First-principles data

Within r²SCAN, CaPdO3 (space group P6_3/mmc) is found to have a directionally averaged hole effective mass (harmonic mean) of 2.033 mₑ.
Within TASK, Cu2ZnTiS4 (space group I-4) is found to have a directionally averaged hole effective mass (harmonic mean) of 1.324 mₑ.
Mg2SO4 (space group P2/c) was studied in r²SCAN+D3(BJ), where its directionally averaged hole effective mass (harmonic mean) equals 0.482 mₑ.
krypton (Kr) (space group Fm-3m) (P = 4 GPa) was studied in r²SCAN+D3(BJ) (remark: doubtful), where its directionally averaged hole effective mass (harmonic mean) equals 1.143 mₑ.
Within vdW-DF3-opt2, HgTeSe2 (space group C2/m) (remark: doubtful: the gap is so narrow that the bands may be inverted) is found to have a directionally averaged hole effective mass (harmonic mean) of 0.343 mₑ.
NbSeSH (space group R3m) (-4.5% strain applied along the [11-20] axis) was studied in r²SCAN+D3(BJ), where its directionally averaged hole effective mass (harmonic mean) equals 0.685 mₑ, its strain energy per atom equals 23.00 meV atom⁻¹ and its σ (uniaxial, tension positive) equals -10.82 GPa.
C2CdN2Se2 (space group P2_1/c) was studied in r²SCAN+D3(BJ), where its directionally averaged hole effective mass (harmonic mean) equals 1.288 mₑ.
MgBe7S5Se3 (space group P3m1) was studied in vdW-DF2, where its directionally averaged hole effective mass (harmonic mean) equals 0.600 mₑ and its median of the energy distribution of optical transitions equals 7.071 eV.